{"formula": "B6CrTa2", "sg": "No. 191", "xc": "DFT-r2SCAN", "volume [Å³ per atom]": 8.8}
{"formula": "MnO4Ti", "sg": "No. 14", "xc": "r2SCAN+U", "volume [Å³ per atom]": 9.9}
{"formula": "Cu2SeTe2", "sg": "No. 2", "xc": "DFT-r2SCAN", "volume [Å³ per atom]": 24.4}
{"formula": "NiO6Sr2Ta", "sg": "No. 87", "xc": "DFT-r2SCAN", "volume [Å³ per atom]": 12.0}
{"formula": "MoTa2", "sg": "No. 129", "xc": "DFT-r2SCAN", "volume [Å³ per atom]": 17.1}
{"formula": "Zr5Al3C", "sg": "P63/mcm", "xc": "DFT-r2SCAN", "volume [Å³ per atom]": 18.7}
{"formula": "CaHgSn", "sg": "No. 186", "xc": "r2SCAN+rVV10", "volume [Å³ per atom]": 25.8}
{"formula": "Zn3Ti2O7", "sg": "Cmc21", "xc": "r2SCAN+rVV10", "volume [Å³ per atom]": 10.1}